[r²SCAN] amorphous oxide of Ga and Zn in the atomic ratio 1:2, O atom (bonded to 1 Ga and 3 Zn; 3.70 Å from the defect) at interstitial H (charge -1; as a hydroxyl; nearest metals Ga at 2.5 Å, Zn at 2.6 Å, Zn at 2.7 Å, Zn at 2.8 Å and Ga at 2.8 Å) (remark: such values missed their lab check; a learned potential made the glass; metals trap two of the electrons, and in HSE06 such forms are almost never as stable as charge +1): quadrupole coupling C_Q of ¹⁷O = -2.73 MHz, field-gradient asymmetry η = 0.48
[CCSD(T)//ωB97X-D3(BJ)] the gas-phase protolysis Sn(CH3)4 + CH3SH → Sn(CH3S)(CH3)3 + CH4 (remark: the same calculation in ωB97M-V missed its lab check on activation energies; its basis overbinds saddles with such heavy atoms, so the barrier is probably too low): activation enthalpy at 298 K (from separated reactants, singlet path) = 159.0 kJ/mol